Pt3Se4Te2 in Cm, monoclinic, pressure: 4.5 GPa; r²SCAN+D3(BJ); longest distance from Pt to its first shell of neighbours: 2.627 Å; change in volume: -7.058 %
PtCo4Ni3 in Pmm2, orthorhombic, under biaxial strain of -2% in the (010) plane; DFT-PBEsol; longest distance from Pt to its first shell of neighbours: 2.574 Å; strain normal to the (010) plane: 2.339 %
YbPt5 in Cm, monoclinic, under biaxial strain of -2% in the (001) plane; DFT-PBEsol; longest distance from Pt to its first shell of neighbours: 3.345 Å; strain normal to the (001) plane: 1.881 %
Pt6Cu8SnPb in P-1, triclinic, under biaxial strain of -1% in the (001) plane; DFT-r2SCAN; longest distance from Pt to its first shell of neighbours: 2.847 Å; strain normal to the (001) plane: 1.130 %
PdPt5 in C2/m, monoclinic, pressure: 5 GPa; DFT-r2SCAN; longest distance from Pt to its first shell of neighbours: 2.794 Å; change in volume: -1.830 %
ZrPt2Se6 in C2/m, monoclinic, under biaxial strain of -2.4% in the (001) plane; HSE06+D3; longest distance from Pt to its first shell of neighbours: 2.569 Å
V2Pt3 in Immm, at 4.5 GPa; DFT-r2SCAN; longest distance from Pt to its first shell of neighbours: 2.781 Å; change in volume: -1.645 %
MnPt7 in Cmmm, orthorhombic, under biaxial strain of -1.5% in the (001) plane; DFT-PBEsol; longest distance from Pt to its first shell of neighbours: 2.812 Å; strain normal to the (001) plane: 1.922 %
Co2Pt2NiAl5 in Amm2, orthorhombic, [010] axis strained uniaxially by -1.2%; DFT-PBEsol; longest distance from Pt to its first shell of neighbours: 3.000 Å; mean transverse strain: 0.459 %
Mg2Pt4B in Cmmm, orthorhombic, under biaxial strain of -1% in the (001) plane; DFT-r2SCAN; longest distance from Pt to its first shell of neighbours: 2.120 Å; strain normal to the (001) plane: 0.705 %
Pt5Se9Te in Cm, -2.4% uniaxial strain along [001]; r²SCAN+D3(BJ); longest distance from Pt to its first shell of neighbours: 2.642 Å; mean transverse strain: 0.983 %
Mn2FePtNi8 in Cm, monoclinic, under biaxial strain of -0.8% in the (100) plane; DFT-PBEsol; longest distance from Pt to its first shell of neighbours: 2.556 Å; strain normal to the (100) plane: 0.587 %
La2Pt3Hg3 in Amm2, orthorhombic, under biaxial strain of -1.6% in the (001) plane; DFT-r2SCAN; longest distance from Pt to its first shell of neighbours: 3.187 Å; strain normal to the (001) plane: 2.576 %
Y4PtGa3 in Imm2, orthorhombic, pressure: 1 GPa; DFT-r2SCAN; longest distance from Pt to its first shell of neighbours: 3.032 Å; change in volume: -1.233 %
IrPt2PdSi4 in Pm, -1% biaxial strain in the (010) plane; DFT-r2SCAN; longest distance from Pt to its first shell of neighbours: 2.948 Å; strain normal to the (010) plane: 1.147 %
Pt2CuAl in P2/m, monoclinic, [001] axis strained uniaxially by -2%; DFT-r2SCAN; longest distance from Pt to its first shell of neighbours: 2.937 Å; mean transverse strain: 1.052 %
C3H20Cl2N2O5Pt in P-1, triclinic, pressure: 1 GPa; r²SCAN+D3(BJ); longest distance from Pt to its first shell of neighbours: 2.583 Å
Fe8Pt6CoPd in P-1, triclinic, pressure: 15 GPa; DFT-r2SCAN; longest distance from Pt to its first shell of neighbours: 2.755 Å; change in volume: -6.066 %
NbPt3 in Pmmn, +0.5% biaxial strain in the (100) plane; DFT-r2SCAN; longest distance from Pt to its first shell of neighbours: 2.861 Å; strain normal to the (100) plane: -0.429 %
PtAg3Cu4 in Pmm2, +1.5% biaxial strain in the (010) plane; DFT-r2SCAN; longest distance from Pt to its first shell of neighbours: 2.835 Å; strain normal to the (010) plane: -2.067 %
Fe2CoPt3 in Cmmm, orthorhombic, pressure: 20 GPa; DFT-r2SCAN; longest distance from Pt to its first shell of neighbours: 2.649 Å; change in volume: -7.223 %
Pt2Ni3Al5 in P2/m, monoclinic, [001] axis strained uniaxially by +1.2%; DFT-r2SCAN; longest distance from Pt to its first shell of neighbours: 3.040 Å; mean transverse strain: -0.459 %
Pt4MgGa5 in Cm, monoclinic, [001] axis strained uniaxially by +2%; DFT-r2SCAN; longest distance from Pt to its first shell of neighbours: 3.104 Å; mean transverse strain: -0.684 %
PtNi3Ge4 in Pm, +4.5% uniaxial strain along [010]; DFT-r2SCAN; longest distance from Pt to its first shell of neighbours: 2.938 Å; mean transverse strain: -1.566 %